Phosphorus replacing oxygen in tetragonal HfSiO4 (I4_1/amd) was studied in DD-RSH-CAM, where its nearest-neighbor P-O distance (charge state +7) equals 1.48 Å and its magnitude of the P displacement from its lattice site for defect charge +7 equals 1.45 Å.